Simulation summary

r2SCAN predicts that Li2Ta3N5 (C2/m) has a mass density of 10.49 g/cm3, a formation energy ΔEcp relative to the most competing phases of 22 meV per atom, an atomisation energy per atom of 6.39 eV atom⁻¹ and an electronic density of states at the Fermi level N(EF) of 0.15 per eV per atom.
r2SCAN predicts that the (118) facet of YPt7Sb2 (I4/mmm, #139) has a specific surface energy of 1.19 J/m2.